First-principles data

With HSE, we obtain for PaOF₃ (Cmcm, #63) a calculated band gap of 5.08 eV.

With r2SCAN+D4, we obtain for AgScTh₂Se₆ (P2₁/c, #14) a formation energy of -1.73 eV per atom.